compound, space group, case, method, remark, isotropic ¹⁷O hyperfine coupling a [MHz], axial ¹⁷O hyperfine coupling b (A∥ = a + 2b) [MHz], quadrupole coupling eQVzz/h of ¹⁷O [MHz], net spin on the atom (in its Voronoi cell) [electrons]
o-HfO2, Pca21, "vacancy-fluorine pair (Vac_O–F_O), charge 0, spin 1/2, on the O site with 3 Hf at a mean 2.10 Å and the O site with 4 Hf at a mean 2.18 Å, about C1 symmetry, nucleus: O with 3 Hf at 2.03 to 2.12 Å, 4.37 Å from the atom with the most spin", DD-PBE0 on HSE06 geometries, the electron may be partly the host's own, -5.97, -1.87, 1.45, 0.028
α-Al2O3, R-3c, "Mg on Al's site next to Zn on Al's site, charge 0, spin 1, about C1 symmetry, nucleus: O with 2 Al at 1.84 to 1.94 Å, 1 Zn at 1.93 Å and 1 Mg at 2.06 Å, 2.92 Å from the atom with the most spin", PBEsol on HSE06 geometries, -, -6.97, -20.0, -6.15, 0.253